Compound & System & Functional & Remark & Isotropic ¹³C hyperfine coupling a [MHz] & Axial ¹³C hyperfine coupling b (A∥ = a + 2b) [MHz] & Net spin on the atom (in its Voronoi cell) [electrons] \\
\hline
zinc blende SiC & $\mathrm{V_{Si}}$, 3C polytype, charge +1, spin 1/2, about C2v symmetry, nucleus: C with 3 Si at 1.86 to 1.87 Å, 3.44 Å from the atom with the most spin, mean of 2 alike & PBEsol on HSE06 geometries & a lower, rearranged state exists; the state is in doubt; may be spin-contaminated & -9.22 & -9.48 & -0.106 \\